Ti4Cd3Hg (I4/mmm, #139)
functional: PBEsol
elastic constant C13: 88.44 GPa
elastic constant C33: 144.9 GPa
elastic constant C44: 88.13 GPa
largest spin moment on one atom: 0.608 μB
Poisson's ratio (Hill average): 0.295
longitudinal speed of sound in a polycrystal: 4.458 km/s

Lu2Sc3AgSe8 (R3m, #160)
functional: PBEsol
elastic constant C13: 50.48 GPa
elastic constant C33: 97.74 GPa
elastic constant C44: 12.47 GPa
Poisson's ratio (Hill average): 0.391
longitudinal speed of sound in a polycrystal: 3.817 km/s
transverse speed of sound in a polycrystal: 1.613 km/s

CsIBr2 (R-3m, #166)
functional: PBEsol+D4
elastic constant C13: 4.31 GPa
elastic constant C33: 34.24 GPa
elastic constant C44: 5.69 GPa
Poisson's ratio (Hill average): 0.281
longitudinal speed of sound in a polycrystal: 2.151 km/s
transverse speed of sound in a polycrystal: 1.188 km/s

TaRh (P4/mmm)
functional: PBEsol
elastic constant C13: 193.3 GPa
elastic constant C33: 433.0 GPa
elastic constant C44: 124.1 GPa
Poisson's ratio (Hill average): 0.336
longitudinal speed of sound in a polycrystal: 5.045 km/s
transverse speed of sound in a polycrystal: 2.510 km/s

MgCd2HgS4 (P3m1, #156)
functional: PBEsol
elastic constant C13: 44.07 GPa
elastic constant C33: 90.60 GPa
elastic constant C44: 14.86 GPa
Poisson's ratio (Hill average): 0.371
longitudinal speed of sound in a polycrystal: 4.087 km/s
transverse speed of sound in a polycrystal: 1.851 km/s

CdYAsSe (R3m)
functional: PBEsol
elastic constant C13: 40.94 GPa
elastic constant C33: 77.03 GPa
elastic constant C44: 4.67 GPa
Poisson's ratio (Hill average): 0.423
longitudinal speed of sound in a polycrystal: 3.492 km/s
transverse speed of sound in a polycrystal: 1.275 km/s

Ag2Co5 (I4/mmm, #139)
functional: PBEsol
elastic constant C13: 164.6 GPa
elastic constant C33: 212.1 GPa
elastic constant C44: 84.62 GPa
largest spin moment on one atom: 1.731 μB
Poisson's ratio (Hill average): 0.345
longitudinal speed of sound in a polycrystal: 5.163 km/s

Au2CuAl (P4/mmm, #123)
functional: PBEsol
elastic constant C13: 154.1 GPa
elastic constant C33: 165.0 GPa
elastic constant C44: 71.10 GPa
Drude plasma energy (mean over directions): 8.075 eV
Drude plasma energy (in the basal plane): 8.259 eV
Drude plasma energy (along c): 7.693 eV

Sr2SI2 (R-3m, #166)
functional: vdW-DF-cx
elastic constant C13: 9.26 GPa
elastic constant C33: 25.28 GPa
elastic constant C44: 8.46 GPa
Poisson's ratio (Hill average): 0.243

HfZrAg (I4mm, #107)
functional: PBEsol
elastic constant C13: 104.7 GPa
elastic constant C33: 151.8 GPa
elastic constant C44: 74.15 GPa
Drude plasma energy (mean over directions): 3.837 eV
Drude plasma energy (in the basal plane): 3.634 eV
Drude plasma energy (along c): 4.213 eV

La2NiGa (R3m, #160)
functional: PBEsol
elastic constant C13: 20.84 GPa
elastic constant C33: 27.30 GPa
elastic constant C44: 33.13 GPa
Drude plasma energy (mean over directions): 3.565 eV
Drude plasma energy (in the basal plane): 3.518 eV
Drude plasma energy (along c): 3.656 eV

RbCaH2F (P4/mmm, #123)
functional: N12
elastic constant C13: 16.53 GPa
elastic constant C33: 110.8 GPa
elastic constant C44: 21.47 GPa
Poisson's ratio (Hill average): 0.207
longitudinal speed of sound in a polycrystal: 4.775 km/s
transverse speed of sound in a polycrystal: 2.901 km/s

Nb2Ru (I4/mmm, #139)
functional: PBEsol
elastic constant C13: 163.6 GPa
elastic constant C33: 352.1 GPa
elastic constant C44: 77.61 GPa
Poisson's ratio (Hill average): 0.374
longitudinal speed of sound in a polycrystal: 5.699 km/s
transverse speed of sound in a polycrystal: 2.557 km/s

SrPbSSe (R3m, #160)
functional: PBEsol
elastic constant C13: 40.29 GPa
elastic constant C33: 80.12 GPa
elastic constant C44: 43.28 GPa
Poisson's ratio (Hill average): 0.264
longitudinal speed of sound in a polycrystal: 3.894 km/s
transverse speed of sound in a polycrystal: 2.205 km/s

CdHgZn2S4 (P3m1, #156)
functional: PBEsol
elastic constant C13: 47.97 GPa
elastic constant C33: 128.8 GPa
elastic constant C44: 18.82 GPa
Poisson's ratio (Hill average): 0.350
longitudinal speed of sound in a polycrystal: 4.229 km/s
transverse speed of sound in a polycrystal: 2.034 km/s

In2GaAl3P6 (P-4m2, #115)
functional: PBEsol
elastic constant C13: 60.93 GPa
elastic constant C33: 115.0 GPa
elastic constant C44: 52.82 GPa
Poisson's ratio (Hill average): 0.280
Vickers hardness (empirical estimate): 6.198 GPa
longitudinal speed of sound in a polycrystal: 6.128 km/s

MgHfGa2 (P4/mmm, #123)
functional: PBEsol
elastic constant C13: 62.93 GPa
elastic constant C33: 183.5 GPa
elastic constant C44: 62.85 GPa
Drude plasma energy (mean over directions): 5.805 eV
Drude plasma energy (in the basal plane): 5.658 eV
Drude plasma energy (along c): 6.088 eV

Cs2BaH4 (I4/mmm)
functional: WC
elastic constant C13: 6.17 GPa
elastic constant C33: 30.13 GPa
elastic constant C44: 5.23 GPa
Poisson's ratio (Hill average): 0.273
longitudinal speed of sound in a polycrystal: 2.731 km/s
transverse speed of sound in a polycrystal: 1.526 km/s

SrCa2Te3 (P-3m1)
functional: GAM
elastic constant C13: 19.66 GPa
elastic constant C33: 55.14 GPa
elastic constant C44: 22.55 GPa
Poisson's ratio (Hill average): 0.235
longitudinal speed of sound in a polycrystal: 3.721 km/s
transverse speed of sound in a polycrystal: 2.190 km/s

MgLaAuP2 (P3m1)
functional: LDA
elastic constant C13: 56.05 GPa
elastic constant C33: 146.2 GPa
elastic constant C44: 31.95 GPa
Poisson's ratio (Hill average): 0.294
longitudinal speed of sound in a polycrystal: 4.680 km/s
transverse speed of sound in a polycrystal: 2.527 km/s

ZnGeTe2 (R3m, #160)
functional: rev-vdW-DF2
elastic constant C13: 22.78 GPa
elastic constant C33: 66.67 GPa
elastic constant C44: 16.35 GPa
Poisson's ratio (Hill average): 0.292

Mg2SeTe (R-3m, #166)
functional: PBEsol
elastic constant C13: 32.96 GPa
elastic constant C33: 104.3 GPa
elastic constant C44: 39.05 GPa
Poisson's ratio (Hill average): 0.228
longitudinal speed of sound in a polycrystal: 4.811 km/s
transverse speed of sound in a polycrystal: 2.854 km/s

Ti2GaS (R3m, #160)
functional: PBEsol
elastic constant C13: 98.78 GPa
elastic constant C33: 182.2 GPa
elastic constant C44: 96.59 GPa
Poisson's ratio (Hill average): 0.278
longitudinal speed of sound in a polycrystal: 6.281 km/s
transverse speed of sound in a polycrystal: 3.482 km/s

YCoP2 (I-4m2, #119)
functional: HSE06
elastic constant C13: 99.93 GPa
elastic constant C33: 203.1 GPa
elastic constant C44: 100.8 GPa
Poisson's ratio (Hill average): 0.253
longitudinal speed of sound in a polycrystal: 6.783 km/s
transverse speed of sound in a polycrystal: 3.900 km/s